formula & space group & system & theory & result \\
\hline
ordered Pd$_3$PtZn$_{1.5}$Cd$_{0.5}$ & I4mm, No. 107 & - & PET-OMat-S (machine-learned potential) & bulk modulus 152 GPa \\
Ru2NiCu & P4/mmm & (110) surface, 9.0 Å film & DFT (LDA) & density of states within about 0.2 eV of the Fermi level 1.425 states/eV per atom \\